First-principles data

With r2SCAN+rVV10, we obtain for the band of the Ge-Si stretch of SiH2 bonded to Cl and Ge (one mode per cell) at the reacting site after the step SiH2Cl2(g) → SiH2Cl* + Cl* (at neighbouring atoms of two dimers in one row (bare Ge and bare Ge)) on Si(001)-2×1 with all other surface sites capped by H (cell area 2.4 nm²) (remark: the product may have lower forms) an ω_harm of 342 cm⁻¹ and a harmonic wavenumber ν̃ of the deuterated analogue (D instead of H) of 332 cm⁻¹. With PBEsol, we obtain for the band of the O-H stretch of OH bonded to Si (2 modes per cell) at the reacting site before the step O-H* + Si(nPr)Cl3 → O-Si(nPr)Cl2* + HCl on hydroxylated α-cristobalite SiO2(101) (single silanols, 4.9 OH/nm²) (cell area 1.6 nm²) (remark: such values missed their lab check in r2SCAN+rVV10) an intensity-weighted band center in the harmonic approximation of 3588 cm⁻¹.